| compound | space group | case | method | result |
|---|---|---|---|---|
| V3Ru | Cmcm | (001) surface, 6.3 Å film | WC | work function 4.43 eV |
| YPd₂Si₂ | I4/mmm | - | SevenNet-0 (machine-learned potential) | volume 17.3 Å³/atom |
| Ga₄N₂AsSb | P4̄m2 | neutral Ga antisite on the Sb site (Ga_Sb), 32-atom cell | r2SCAN | mean outward shift of the defect site's first shell of neighbours -0.127 Å; largest shift of a host atom 0.151 Å |
| Mg₃CrN₄ | Pmn2₁ | substitutional C on the N site (C_N) (site 2 of 3), 1 in 16 | GW (G₀W₀@r2SCAN) | theoretical widest gap near the Fermi level 1.421 eV; theoretical gap between filled and empty levels 1.421 eV |